{"formula": "bare Cu(111)", "case": "full inhibitor layer of benzoic acid (bound by PhCOOH → C7H5O2* + ½ H2), 1.48 nm² cell, 5.4 molecules per nm²", "xc": "rev-vdW-DF2//r2SCAN+rVV10", "remark": "r2SCAN+rVV10 missed its lab check on layers' densities and losses", "mean reaction energy, ΔE_rxn, per molecule [eV]": -0.76, "reaction energy for re-adsorption of the most weakly bound molecule [eV]": -0.20}
{"formula": "amorphous SiO₂ with 4.1 OH/nm²", "case": "full inhibitor layer of (diethylamino)trimethylsilane (bound by SiMe3(NEt2) + H* → SiC3H9* + C4H11N), 1.45 nm² slab cell, inhibitor loading 2.8 molecules/nm²", "xc": "r2SCAN+rVV10", "remark": "this method missed its lab check on layers' densities and losses; one patch of a glass that a learned potential made; the slab has a lower form", "mean reaction energy, ΔE_rxn, per molecule [eV]": -0.94, "reaction energy for re-adsorption of the most weakly bound molecule [eV]": -0.71}
{"formula": "amorphous Al₂O₃ with 7.2 OH/nm²", "case": "full inhibitor layer of iodoethane (bound by EtI + H* → C2H5* + HI), 1.11 nm² slab cell, inhibitor loading 4.5 molecules/nm²", "xc": "rev-vdW-DF2//r2SCAN+rVV10", "remark": "r2SCAN+rVV10 missed its lab check on layers' densities and losses; one patch of a glass that a learned potential made; the full layer is unfavourable at 200 °C and 100 Pa; the slab has a lower form", "mean reaction energy, ΔE_rxn, per molecule [eV]": 0.33, "reaction energy for re-adsorption of the most weakly bound molecule [eV]": 0.36}
{"formula": "bare W(110)", "case": "full inhibitor layer of butanal (bound by butanal → C4H7O* + ½ H2), 1.48 nm² cell, 4.0 molecules per nm²", "xc": "r2SCAN+rVV10", "remark": "this method missed its lab check on layers' densities and losses", "mean reaction energy, ΔE_rxn, per molecule [eV]": -2.11, "reaction energy for re-adsorption of the most weakly bound molecule [eV]": -1.94}
{"formula": "bare Ru(0001)", "case": "full inhibitor layer of iodoethane (bound by EtI → C2H4* + I* + ½ H2), 1.57 nm² cell, 2.5 molecules per nm²", "xc": "optB88-vdW//r2SCAN+rVV10", "remark": "r2SCAN+rVV10 missed its lab check on layers' densities and losses; the first product reacted further", "mean reaction energy, ΔE_rxn, per molecule [eV]": -2.60, "reaction energy for re-adsorption of the most weakly bound molecule [eV]": -2.60}
{"formula": "bare Mo(110)", "case": "full inhibitor layer of butylphosphonic acid (bound by BuPO3H2 → PC4H10O3* + ½ H2), 1.54 nm² cell, 5.9 molecules per nm²", "xc": "r2SCAN+rVV10", "remark": "this method missed its lab check on layers' densities and losses", "mean reaction energy, ΔE_rxn, per molecule [eV]": -2.82, "reaction energy for re-adsorption of the most weakly bound molecule [eV]": -1.54}